Calculated properties

- amorphous In-Zn mixed oxide with a molar In-to-Zn ratio of 1:5, O vacancy with one H 2.0 Å away (charge 0; as H on metal; the missing O was bonded to 4 Zn; the metals nearest to the vacant site are Zn at 1.9 Å, Zn at 1.9 Å, Zn at 2.3 Å, Zn at 2.4 Å and Zn at 3.4 Å): HSE (remark: not checked against measurements; a learned potential made the glass; it may ionize in a larger cell) energy with respect to the mean of the two adjacent charge states (positive means this state is never stable) 0.79 eV